DFT results

2H-AlN, Co_Al, charge -1, spin 3/2, about C3v symmetry, nucleus: N with 4 Al at 1.89 to 1.90 Å, 3.09 Å from the atom with the most spin by r2SCAN on HSE06 geometries (remark: in a test radical the isotropic part was over 25% off the all-electron value) => ¹⁴N isotropic hyperfine coupling constant 0.89 MHz, ¹⁴N dipolar HFCC A_dip (A∥ = A_iso + 2A_dip) 0.32 MHz
wurtzite GaN (P6_3mc), Ir_Ga, charge 0, spin 1, about Cs symmetry, nucleus: N with 3 Ga at 1.92 to 1.93 Å and 1 Ir at 2.13 Å, 2.13 Å from the atom with the most spin by PBEsol on HSE06 geometries => ¹⁴N isotropic hyperfine coupling constant 15.0 MHz, ¹⁴N dipolar HFCC A_dip (A∥ = A_iso + 2A_dip) 3.28 MHz, ¹⁴N NQCC 0.39 MHz, site spin magnetisation (Voronoi-cell integration) 0.203 electrons
h-BN (P63/mmc), Si on B's site next to a vacancy of B, at the measured lattice, charge -1, spin 1/2, about C1 symmetry, nucleus: N with 2 B at 1.39 Å, 2.61 Å from the atom with the most spin by DD-PBE0 on HSE06 geometries => ¹⁴N isotropic hyperfine coupling constant 70.3 MHz, ¹⁴N dipolar HFCC A_dip (A∥ = A_iso + 2A_dip) 12.6 MHz, ¹⁴N NQCC 1.15 MHz, site spin magnetisation (Voronoi-cell integration) 0.253 electrons
sinoite (Si2N2O), F_O-P_Si, charge +1, spin 1/2, about C1 symmetry, nucleus: N with 1 P at 1.64 Å and 2 Si at 1.76 to 1.78 Å, 1.64 Å from the atom with the most spin by DD-PBE0 on HSE06 geometries => ¹⁴N isotropic hyperfine coupling constant 15.2 MHz, ¹⁴N dipolar HFCC A_dip (A∥ = A_iso + 2A_dip) 7.75 MHz, ¹⁴N NQCC -2.64 MHz, site spin magnetisation (Voronoi-cell integration) 0.133 electrons
β-Si3N4, C_Si-Ge_Si, charge +1, spin 1/2, about C1 symmetry, nucleus: N with 2 Si at 1.73 to 1.74 Å and 1 Ge at 1.82 Å, 2.74 Å from the atom with the most spin by PBEsol on HSE06 geometries => ¹⁴N isotropic hyperfine coupling constant 7.24 MHz, ¹⁴N dipolar HFCC A_dip (A∥ = A_iso + 2A_dip) 6.05 MHz, ¹⁴N NQCC -1.87 MHz, site spin magnetisation (Voronoi-cell integration) 0.114 electrons
C-type Y2O3, Ge_Y-N_O, charge +1, spin 1/2, on the Y site with 6 O at a mean 2.28 Å, about C1 symmetry, nucleus: N with 1 Ge at 1.86 Å and 3 Y at 2.54 to 2.64 Å, part of the defect and with the most spin by PBEsol on HSE06 geometries => ¹⁴N isotropic hyperfine coupling constant 17.4 MHz, ¹⁴N dipolar HFCC A_dip (A∥ = A_iso + 2A_dip) 33.3 MHz, site spin magnetisation (Voronoi-cell integration) 0.765 electrons